rev-vdW-DF2 predicts that PtF$_{3}$_ad → PtF$_{2}$_ad + F_ad on PtSi (011) (Si-terminated, axes b < a < c) has a Pt-F distance in the transition state (breaking bond) of 2.59 Å, a magnitude of the transition state's imaginary frequency (rigid slab) of 59 cm-1, a net Bader charge on the adsorbate in the transition state of -1.70 e and a zero-point correction to the forward barrier of -0.01 eV.